{"formula": "cubic HfFeIrIn", "sg": "F-43m, #216", "xc": "PBEsol+DMFT", "largest screened d-shell local moment in the paramagnetic phase [Bohr magnetons]": 0.436, "maximum equal-time d-shell moment [Bohr magnetons]": 1.773, "mass enhancement m*/m": 1.694}
{"formula": "Ir5Ru", "sg": "P4/mmm", "xc": "PBEsol+DMFT", "largest screened d-shell local moment in the paramagnetic phase [Bohr magnetons]": 0.104, "maximum equal-time d-shell moment [Bohr magnetons]": 1.575, "mass enhancement m*/m": 1.038}
{"formula": "tetragonal CoNi5Mg2C2", "sg": "I4/mmm, #139", "xc": "PBEsol+DMFT", "largest screened d-shell local moment in the paramagnetic phase [Bohr magnetons]": 0.430, "maximum equal-time d-shell moment [Bohr magnetons]": 1.453, "mass enhancement m*/m": 1.433}
{"formula": "tetragonal HfMoSn", "sg": "I4mm, #107", "xc": "PBEsol+DMFT", "largest screened d-shell local moment in the paramagnetic phase [Bohr magnetons]": 0.067, "maximum equal-time d-shell moment [Bohr magnetons]": 1.751, "mass enhancement m*/m": 1.073}
{"formula": "ScNbP2", "sg": "R-3m", "case": "on the lattice of ScZrP2", "xc": "PBEsol+DMFT", "largest screened d-shell local moment in the paramagnetic phase [Bohr magnetons]": 0.177, "maximum equal-time d-shell moment [Bohr magnetons]": 1.764, "mass enhancement m*/m": 1.123}
{"formula": "tetragonal MoIr", "sg": "P4/mmm, #123", "xc": "PBEsol+DMFT", "largest screened d-shell local moment in the paramagnetic phase [Bohr magnetons]": 0.065, "maximum equal-time d-shell moment [Bohr magnetons]": 1.753, "mass enhancement m*/m": 1.070}
{"formula": "tetragonal HfTaV2Ge2", "sg": "P4mm, #99", "xc": "PBEsol+DMFT", "largest screened d-shell local moment in the paramagnetic phase [Bohr magnetons]": 0.100, "maximum equal-time d-shell moment [Bohr magnetons]": 1.819, "mass enhancement m*/m": 1.136}
{"formula": "triclinic NbTiS4", "sg": "P-1, #2", "xc": "PBEsol+DMFT", "largest screened d-shell local moment in the paramagnetic phase [Bohr magnetons]": 0.139, "maximum equal-time d-shell moment [Bohr magnetons]": 1.666, "mass enhancement m*/m": 1.113}